Calculations on amorphous Hf0.7Ge0.3O2 on 4H-SiC with r²SCAN (remark: a learned potential made the glass) yield a dielectric layer mass density of 7.316 g/cm³ and an electronic contribution to the insulator's dielectric constant of 3.675.
Calculations on TaP(101) [I4₁md] on a TiO₂(101) [I4₁/amd] substrate with r2SCAN+rVV10 yield a minimum interfacial distance of 1.65 Å and an interfacial dipole of -0.56 eV.
Calculations on MoS₂(0001) [R3m] on a CdSe(111)A [F4̄3m] substrate with r2SCAN+rVV10 yield a work of separation per unit area of 0.33 J/m^2, a minimum interfacial distance of 3.19 Å and an interfacial dipole of -0.10 eV.
Calculations on the Al₀.₂₅Ga₀.₇₅As₀.₁₈₇₅P₀.₈₁₂₅/AlAs₁₋ₓPₓ (x = 0.875) heterojunction, (110) orientation, at the in-plane lattice constant of AlAs₀.₁₂₅P₀.₈₇₅ with HSE06 with spin–orbit coupling yield a band offset CBM(second layer) − CBM(first layer) of -0.448 eV, a band offset VBM(first layer) − VBM(second layer) of 0.481 eV, a computed energy gap of the first layer of 2.139 eV and a computed energy gap of the second layer of 2.172 eV.
Calculations on ZrBi on Ge(111) with r²SCAN yield an interfacial energy of 0.25 J/m^2.
With r2SCAN+rVV10 with HSE06 band edges, we obtain for PtCoO₂(0001) [R3̄m]/Ca₃SnO(110) [Pm3̄m] (remark: this method failed a lab check: a barrier's change between two metals on one substrate) an n-type SBH of 0.62 eV and a p-type SBH of -0.38 eV.
Calculations on Pnma SrHfO3(010) on Im-3m Fe(100) with r2SCAN+rVV10 (remark: an idealized interface; this method failed its lab check) yield a relaxed-ion A/C of the interface of -1.4 m²/F and an EOT increase with ions allowed to relax of -0.5 Å.
With r2SCAN+rVV10, we obtain for ScAl₃(100) [Pm3̄m] on a GeTe(112̄0) [R3m] substrate a minimum interfacial distance of 2.56 Å and an interfacial dipole of -0.65 eV.
With r2SCAN+rVV10, we obtain for the CoSi(001)/Al(001) interface (remark: this method failed its lab check) an interface separation energy of 2.81 J/m^2, a W_adh (upper limit 2 × metal surface energy) of 2.39 J/m^2 and a contact angle of 0 °.
With HSE06 with spin–orbit coupling, we obtain for the InₓAl₁₋ₓP (x = 0.125)/AlₓGa₁₋ₓP (x = 0.6875) heterojunction, (001) orientation, at the in-plane lattice constant of Al₀.₆₈₇₅Ga₀.₃₁₂₅P a band offset CBM(second layer) − CBM(first layer) of 0.154 eV, a band offset VBM(first layer) − VBM(second layer) of -0.044 eV, a computed energy gap of the first layer of 2.127 eV and a computed energy gap of the second layer of 2.237 eV.
With r2SCAN+rVV10, we obtain for Al(100) [Fm3̄m] on a Mg₃NF₃(100) [Pm3̄m] substrate (remark: this method failed a lab check: work of separation) a work of separation per unit area of 0.91 J/m^2.
With r2SCAN+rVV10, we obtain for ZrO₂(100) [Pca2₁] on a Ga₂O₃(011̄2) [R3̄c] substrate a work of separation per unit area of 2.44 J/m^2, a minimum interfacial distance of 1.92 Å and an interfacial dipole of -0.03 eV.
With r2SCAN+rVV10 with HSE06 band edges, we obtain for a vertical HfNBr/In2Se3-tet heterostructure of monolayers (remark: this method failed a lab check: barrier for holes) a band offset VBM(bottom layer) − VBM(top layer) of 1.508 eV.
Calculations on nitrogen substituted for arsenic at the interface of In₀.₂₅Ga₀.₇₅As grown on GaAs(001) (0.78 × 10¹⁴ atoms per square centimeter) with r²SCAN yield an E_seg (relative to bulk GaAs) of -0.19 eV, an E_seg (relative to bulk In₀.₂₅Ga₀.₇₅As) of 0.01 eV and a shift of the VBO and CBO (In₀.₂₅Ga₀.₇₅As − GaAs) of 0.01 eV.
Calculations on the LaOCl(001)/Bi(0001) interface with r2SCAN+rVV10 (remark: this method failed a lab check: a work of adhesion's change between two substrates) yield an interface separation energy of 0.27 J/m^2, a W_adh (upper limit 2 × metal surface energy) of 0.27 J/m^2 and a contact angle of 97 °.
Calculations on the AlAs/In₀.₃₁₂₅Ga₀.₆₈₇₅As₀.₁₂₅P₀.₈₇₅ heterojunction, (001) orientation, at the in-plane lattice constant of GaAs with HSE06 with spin–orbit coupling yield a band offset CBM(second layer) − CBM(first layer) of 0.074 eV, a band offset VBM(first layer) − VBM(second layer) of -0.203 eV, a computed energy gap of the first layer of 1.971 eV and a computed energy gap of the second layer of 1.842 eV.